Crystal & System & Functional & Remark & E(+1/0) − EV, with EV of Ge [eV] & E(0/-1) − EV, with EV of Ge [eV] \\
\hline
Ge dangling bond with three Ge back-bonds in the near-interface region of Ge(001) covered by GeO2, model 2 & 2.3 Å into the Ge from interface 1 & TASK & one site in one model; one charge is only metastable; the same calculation in HSE06 failed its lab check on Si and SiC & -0.53 & -0.16 \\